First-principles data

Within transition-state theory on r2SCAN+rVV10, the reaction O-H* + Ru(tmm)(CO)3 → O-Ru(CO)3(tmm·H)* (Ru(tmm)(CO)3 = tricarbonyl(trimethylenemethane)ruthenium) at a full inhibitor layer of HCOOH (bound by HCOOH + OH* → CHO2* + H2O; 4.1 per nm²), less one molecule per cell, on a-SiO₂ with a surface OH coverage of 4.1 per nm² (in-plane cell area 1.45 nm², pressure of the gas 10 Pa) (remark: not checked against measurements; one patch of a glass that a learned potential made; the product can fall back, so it assumes a further step that takes 1 s; the slab has a lower form; with estimated vibrations) is found to have a log10 of net reaction events per site per second at 150 °C, disregarding competing reactions of -13.2, a log10 of net reaction events per site per second at 250 °C, disregarding competing reactions of -13.5 and a log10 of net reaction events per site per second at 350 °C, disregarding competing reactions of -13.6.